Calculated properties

the reaction N2* → 2 N* on Mo(110) precovered with 23.2 B per nm², 1.12 nm² cell by rev-vdW-DF2 (remark: this method missed its lab check on clean surfaces' barriers) => forward barrier Ea,fwd, referenced to the adsorbed reactant 0.18 eV, reverse activation energy relative to the separately adsorbed products 2.32 eV, transition-state level on the energy profile, with the gas-phase reactant as zero -0.33 eV, change in apparent activation energy relative to the clean surface, both measured from the gas phase 0.66 eV
reaction RuO(cymene)* → RuO* + cymene* on Ru(10-15), cymene: p-cymene by r2SCAN+rVV10//rev-vdW-DF2 (remark: the same calculation in rev-vdW-DF2 missed its lab check; a bond is so stretched that an adsorbate may be little more than its pieces; the path may not begin at the reactant's pose) => forward barrier Ea,fwd, referenced to the adsorbed reactant 0.25 eV